DFT (PBE) predicts that orthorhombic TiSnS4 (space group Imma) (+1% strain applied along the [010] axis) has a strain energy of 0.332 meV per atom and a uniaxial stress (tension positive) of 0.544 GPa. DFT (PBEsol) predicts that tetragonal Be12Ta (space group I4/mmm) has a formation energy per atom of -0.14 eV/atom. DFT (PBE) predicts that rutile HfO2 (space group P42/mnm) has a mass per unit volume of 9.122 g cm⁻³, a mean NN distance of 2.100 Å, a lattice parameter a of 4.870 Å, a unit-cell parameter c of 3.232 Å and a ⟨d⟩ from the Hf site to its 6 NNs of 2.101 Å. As measured, HfO2 (phase not stated) has a density of 10.01 g/cm³. DFT (PBE) predicts that trigonal CoPdCu (space group P-3m1) (+1.5% (0001) biaxial strain) has a density of states N(E) averaged over approximately E_F ± 0.2 eV of 0.964 states/eV per atom, a spin polarisation of the electronic states near the Fermi level of -65.28 % and a maximum local spin moment of 1.771 Bohr magnetons. LAK gives cubic MgGe2TeO6 (space group Fm-3m) an average volume per atom of 12.1 A^3/atom. DFT (PBEsol) predicts that rhombohedral MgInAlO4 (space group R3m) (under an applied pressure of 3 GPa) has a theoretical E_g of 2.49 eV. r2SCAN meta-GGA gives 4H-silicon carbide (space group P63mc) (under an applied pressure of 9 GPa) a theoretical smallest valence-to-conduction band gap at the same k-point of 3.836 eV. Experiment gives SiC (cubic, F-43m) at ambient pressure a smallest direct gap of 6.0 eV (300 K). DFT (PBE) predicts that trigonal HfSi3C4 (space group P3m1) has a formation energy per atom of -0.16 eV/atom. DFT (PBEsol) predicts that wurtzite gallium antimonide has an average volume per atom of 28.5 A^3/atom. DFT (PBE) gives monoclinic Sr3Ni2Au6Sn3 (space group C2/m) a theoretical E_g sampled on the k-grid (possibly larger than the full-zone gap, set to 0 when less than 0.1 eV) of 0.00 eV. DFT (PBE) gives tetragonal WNbGe2Si2 (space group P4mm) an average volume per atom of 15.1 A^3/atom. r2SCAN meta-GGA gives orthorhombic CaTeO4 (calcium tellurate) (space group Cmcm) an effective mass of electrons of 0.51 m_e. DFT-LDA gives monoclinic InAl3PAs3 (space group Pm) a theoretical E_g of 1.01 eV. WC predicts that monoclinic MgGeO3 (magnesium metagermanate) (space group C2/m) (+1.5% strain applied along the [100] axis) has a hole conductivity effective mass (directional harmonic mean) of 3.065 m_e. DFT (PBEsol) gives orthorhombic CoPd3Fe2 (space group Amm2) an average volume per atom of 13.1 A^3/atom. DFT (PBE) predicts that trigonal ordered WSe0.75Te1.25 (space group P3m1) (+1.6% (0001) biaxial strain) has a hole conductivity effective mass (directional harmonic mean) of 1.135 m_e.